Simulation summary

(110)-oriented Ir3Mg2Zr surface (Cmmm) / DFT (r2SCAN) / E_vac − EF: 3.99 eV
V3CAs (Cmcm), (130) surface / DFT-PBEsol / surface energy per unit area: 1.56 J/m^2
Fe6Ge5 (C2/m) / r2SCAN+rVV10 / maximum magnetic moment on an individual atom: 2.48 Bohr magnetons / magnetisation μ0M: 1.02 T / absolute value of the spin polarization at EF: 25 % / lowest energy among non-FM spin configurations, referenced to FM: 22 meV per magnetic atom
half-Heusler PtSbSc / r2SCAN+rVV10 / rigidity modulus: 62 GPa / elastic modulus (E): 159 GPa
CaO4Y (Cm) / DFT (r2SCAN) / rigidity modulus: 24 GPa / elastic modulus (E): 67 GPa
Hf3O12SnSr4 (P-1), neutral Hf monovacancy, Hf-rich / DFT (r2SCAN) / energy of formation: 16.59 eV
Bi7Cu16SeO32 (C2) / r2SCAN+U / mass density: 7.89 g/cm3 / formation energy ΔEcp relative to the most competing phases: 74 meV/atom / density of states at the Fermi energy: 0.09 per eV per atom
La3Au4 (R-3), (01-12) surface / DFT (r2SCAN) / surface energy per unit area: 0.89 J/m^2
AsNi2Te2 (P6_3/mmc) / r2SCAN+rVV10 / bulk modulus: 42 GPa
(10-12)-oriented Mg2O3V surface (P-3m1) / the study of adsorption in HSE06 (starting from r2SCAN's structures) / HSE06 adsorption energy of H: 0.02 eV / adsorption energy E_ads of H2O calculated with the HSE06 hybrid functional: -0.55 eV / HSE06 adsorption energy of H relative to that of H2O: 0.58 eV
(001)-oriented HfO24Sr8Zr7 surface (P-1) / DFT (r2SCAN) / surface energy per unit area: 1.25 J/m^2
B2CoW2 (Immm) / DFT (r2SCAN) / bulk modulus: 359 GPa
Ca3SbBO3 (P63/mmc), (11-28) surface / r2SCAN+rVV10 (remark: about 1.2 eV less on a face of like energy) / electron affinity (semilocal DFT): 1.74 eV / semilocal IP: 4.26 eV
V2Mo2O11 (R-3m) / r2SCAN+rVV10 / calculated Eg: 0.95 eV
(001)-oriented SiVZr surface (P4/nmm) / DFT-PBEsol / surface energy per unit area: 2.21 J/m^2
Cu2Ga2SeTe3 (C2) / r2SCAN+rVV10 / rigidity modulus: 29 GPa / elastic modulus (E): 75 GPa